We ran non-SCC DFTB (tight binding) on Si₂C (Fd-3m) and found that its average volume per atom is 16.0 Å3/atom. When ordered Cd₀.₂₅Zn₀.₇₅Se (P-43m) is calculated with GGA-PBE, the average volume per atom is 25.1 Å3/atom. We ran GGA-PBEsol on Mo2CrN3 (R32) and found that its average volume per atom is 9.2 Å3/atom. We ran GGA-PBEsol on Ti4MoN5 (C2/m) and found that its average volume per atom is 9.4 Å3/atom.